r²SCAN gives CoLaAs$_2$ (P4/nmm) a d(log moment)/d(log volume) of 2.70 and a bulk modulus of 90.8 GPa.

r²SCAN gives Y2CoCu (P21/m) a d(log moment)/d(log volume) of 2.22 and a bulk modulus of 62.0 GPa.

r²SCAN gives Zr3Fe8Ga (R3m) a d(log moment)/d(log volume) of 1.14 and a bulk modulus of 137 GPa.

r²SCAN gives HfTi2MnCo8 (R3m) a d(log moment)/d(log volume) of 1.11 and a bulk modulus of 178 GPa.

r²SCAN predicts that In$_3$ZrY$_{12}$ (P4/mmm) has a d(log moment)/d(log volume) of 0.75 and a bulk modulus of 48.2 GPa.

r²SCAN gives Ba2CuRuO6 (I4/mmm) a d(log moment)/d(log volume) of -0.08 and a bulk modulus of 120 GPa.

r²SCAN gives orthorhombic Sn$_5$Ti$_6$ a d(log moment)/d(log volume) of 4.03 and a bulk modulus of 107 GPa.

r²SCAN predicts that Sc4FeGa12 (Im-3m) has a d(log moment)/d(log volume) of 1.41 and a bulk modulus of 91.9 GPa.

r²SCAN predicts that antiperovskite ZnMn$_3$N (Pm$\bar{3}$m) has a d(log moment)/d(log volume) of 0.68 and a bulk modulus of 132 GPa.

r2SCAN+rVV10 predicts that MoCu$_3$Te$_4$ (P$\bar{4}$3m) has a d(log moment)/d(log volume) of 0.53 and a bulk modulus of 30.2 GPa.

r²SCAN predicts that Ca$_2$Ba$_5$ (I4/mmm) has a d(log moment)/d(log volume) of 1.63 and a bulk modulus of 9.2 GPa.

r2SCAN+U gives pyroxmangite (MnSiO3) (P-1) a d(log moment)/d(log volume) of 0.05 and a bulk modulus of 96.6 GPa. As measured, MnSiO3 (clinopyroxene P21/c) has a bulk modulus of 102 GPa.

r²SCAN gives NbHfSc (P4/nmm) a d(log moment)/d(log volume) of 0.38 and a bulk modulus of 90.2 GPa.

r²SCAN gives Fe$_2$Si (P$\bar{3}$m1) a d(log moment)/d(log volume) of 1.24 and a bulk modulus of 241 GPa.

r²SCAN gives ThCr2Si2-type Co$_2$LaSi$_2$ (I4/mmm) a d(log moment)/d(log volume) of 3.32 and a bulk modulus of 106 GPa.

r²SCAN gives Co$_3$Fe (P2/m) a d(log moment)/d(log volume) of 0.41 and a bulk modulus of 202 GPa.